N on Si's site near the interface of SiO2 on Si(001) (model 3), 3.9 Å into the Si from interface 1 | TASK (remark: one site in one model; shallow levels aren't counted) | energetically favored charge state with EF at the VBM of silicon 0.00 e | stable charge state with the Fermi level at the conduction band minimum of Si -1 e